Calculated properties

DFT (PBEsol) run on FeP in C2/m finished: Debye temperature (elastic) = 547.9 K
r2SCAN meta-GGA run on HfSi3O8 in Immm finished: atomic volume = 9.0 Å³/atom
DFT (PBEsol) run on CoNi2Cu2Al5 in P4mm, In substituting for Al (next to 6 Al, 4 Co and 4 Cu), 1 in 20 finished: density of electronic states g(E) within roughly 0.4 eV on either side of the Fermi level = 0.364 states/eV per atom, spin polarisation near the Fermi level = 1.37 %, maximum site-projected spin moment = 0.451 Bohr magnetons
DFT-LDA run on MgNi in P6_3/mmc, neutral Mg antisite on the Ni site, supercell size: 36 atoms finished: density of electronic states g(E) within roughly 0.4 eV on either side of the Fermi level = 0.682 states/eV per atom
HISS run on HfZrAs2S2 in Imm2, (100) slab, 3.6 Å thick (remark: doubtful: the gap is so narrow that the bands may be crossed or inverted) finished: theoretical Eg = 0.08 eV
r2SCAN meta-GGA run on TiCo in Pnma, (010) slab, 6.1 Å thick finished: density of electronic states g(E) within roughly 0.2 eV on either side of the Fermi level = 1.143 states/eV per atom
PET-MAD-S 1.6 (machine-learned potential) run on SrCaRu4Ga10 in C2/m finished: formation energy from the elements = -0.37 eV per atom
HSE06 hybrid DFT run on Ba3Sr2Pt in Immm, (010) slab, 12.3 Å thick (remark: doubtful: it includes the strain energy of another functional's geometry) finished: γ_surf = 0.32 J/m2